DFT results

* Cs2AlBS4 (Fddd): r2SCAN+rVV10 electron effective mass along [100] 0.54 mₑ, me* along b 0.71 mₑ, electron effective mass along c 2.7 mₑ
* C17H13NO4Ti (P21): r2SCAN+rVV10 electron effective mass along [100] 1.7 mₑ, me* along b 3.8 mₑ
* Na2(IO3)(OH) (Pmn21): r²SCAN electron effective mass along [100] 0.90 mₑ, electron effective mass along c 1.8 mₑ, me* along b 3.7 mₑ
* Ca6Si2O (P21/c): r²SCAN me* (⊥ ab) 0.33 mₑ, electron effective mass along [100] 0.62 mₑ, me* along b 0.65 mₑ
* Nd2Mo4O15 (P-1): r²SCAN electron mass 9° off the c-axis 14 mₑ, effective mass of electrons at an angle of 13° to the normal of the (100) plane 32 mₑ
* ZnMnS2 (R3m): r²SCAN me* in the ab plane 3.6 mₑ, electron effective mass along c 1.2 mₑ
* RbCdRhBr6 (P312): r2SCAN+rVV10 me* in the ab plane 6.9 mₑ, electron effective mass along c 4.2 mₑ
* BiCdFeO4 (Cmcm): r2SCAN+U electron effective mass along c 0.97 mₑ, me* along b 2.4 mₑ, electron effective mass along [100] 5.9 mₑ
* C4H4ClN3 (P21/c): r2SCAN+rVV10 electron mass 5° off the c-axis 2.6 mₑ, me* along b 5.1 mₑ, effective mass of electrons at an angle of 5° to the normal of the (100) plane 13 mₑ
* C20H16Cl2N2O4Zn2 (P-1): r2SCAN+rVV10 effective electron mass at 13° to the [1−10] direction 2.1 mₑ, effective electron mass at 15° to the [110] direction 17 mₑ
* Hf3O3N2 (Cm): r²SCAN me* along b 0.40 mₑ, electron effective mass at 28° from the normal to the ab plane 4.3 mₑ, effective mass of electrons at an angle of 28° to the crystallographic a axis 7.9 mₑ
* BiAlBr6 (P-1): r2SCAN+rVV10 effective electron mass at 10° to the [011] direction 0.47 mₑ, conduction-band effective mass along the [1−11] axis 1.7 mₑ, effective electron mass at 22° to the [110] direction 2.1 mₑ
* TlFe2S3 (P21/m): r²SCAN me* along b 6.1 mₑ, effective electron mass at 10° to the [101] direction 8.7 mₑ, effective electron mass at 10° to the [10−1] direction 20 mₑ
* thallium(I) perchlorate (Pnma): r²SCAN electron effective mass along c 0.61 mₑ, electron effective mass along [100] 0.79 mₑ, me* along b 0.85 mₑ
* C14H14Zr (Cc): r2SCAN+rVV10 effective electron mass at 9° to the [101] direction 1.8 mₑ, effective electron mass at 3° to the [10−1] direction 3.7 mₑ, me* along b 4.4 mₑ
* LaCuPBr (R-3m): r2SCAN+rVV10 me* in the ab plane 0.75 mₑ, electron effective mass along c 1.1 mₑ
* Na2NpCl6 (P42/mnm): r2SCAN+rVV10 me* in the ab plane 23 mₑ
* TlBiBr4 (C2/c): r2SCAN+rVV10 me* along b 0.37 mₑ, electron mass 18° off the c-axis 0.52 mₑ, effective mass of electrons at an angle of 18° to the normal of the (100) plane 2.0 mₑ
* Bi3In4S10 (P-1): r²SCAN effective mass of electrons at an angle of 5° to the crystallographic a axis 0.33 mₑ, electron effective mass m* along a direction tilted 24° from the reciprocal axis b* 0.38 mₑ, effective electron mass at 7° to the [011] direction 0.68 mₑ
* C4H6N2O (C2/c): r2SCAN+rVV10 electron effective mass at 10° from the normal to the ab plane 4.7 mₑ, me* along b 5.8 mₑ, effective mass of electrons at an angle of 10° to the crystallographic a axis 10 mₑ
* Ag14Mn2Te9 (P-1): r2SCAN+rVV10 electron effective mass m* along a direction tilted 30° from the reciprocal axis b* 0.058 mₑ, effective mass of electrons at an angle of 16° to the crystallographic a axis 0.095 mₑ, effective electron mass at 7° to the [111] direction 0.11 mₑ
* HgGeS (P3m1): r2SCAN+rVV10 me* in the ab plane 0.16 mₑ, electron effective mass along c 0.33 mₑ
* C8H6BCl2N (P-1): r2SCAN+rVV10 effective mass of electrons at an angle of 5° to the crystallographic a axis 6.0 mₑ, me* at 5° from b 8.5 mₑ, electron effective mass at 3° from the normal to the ab plane 33 mₑ
* C8H3ClO3 (P-1): r2SCAN+rVV10 effective mass of electrons at an angle of 6° to the crystallographic a axis 11 mₑ, me* at 7° from b 18 mₑ, electron effective mass at 6° from the normal to the ab plane 42 mₑ
* Li2NpPuN4 (I-4m2): r²SCAN me* in the ab plane 7.6 mₑ, electron effective mass along c 0.79 mₑ
* gadolinium molybdate (Pba2): r²SCAN electron effective mass along c 2.4 mₑ, me* along b 3.8 mₑ, electron effective mass along [100] 3.8 mₑ
* C11H12F2N4O3 (P21): r2SCAN+rVV10 me* along b 3.5 mₑ, electron effective mass along [100] 26 mₑ
* Sr3FeN3 (Cmcm): r²SCAN me* along b 1.4 mₑ, electron effective mass along [100] 3.8 mₑ
* CoAs2O4 (P42/m): r2SCAN+U me* in the ab plane 2.5 mₑ, electron effective mass along c 1.1 mₑ
* Ag2TiTe3O12 (C2/m): r²SCAN effective electron mass at 6° to the [10−1] direction 0.43 mₑ, me* along b 0.52 mₑ, electron effective mass at 26° from the normal to the ab plane 0.55 mₑ
* skutterudite Ge3Ir2S3: r²SCAN me* in the ab plane 3.1 mₑ, electron effective mass along c 1.0 mₑ
* CsTl5Br6 (C2/m): r2SCAN+rVV10 electron mass 13° off the c-axis 0.41 mₑ, me* along b 0.48 mₑ, effective mass of electrons at an angle of 13° to the normal of the (100) plane 0.55 mₑ